When Al on Hf's site next to Ti on Hf's site in HfO2 (space group Pca21) is calculated with DFT-HSE06, the pairing energy for Fermi energy at mid-gap (energy released on pairing) is 0.21 eV and the pairing energy for neutral pair from neutral constituents (energy released on pairing) is 0.22 eV.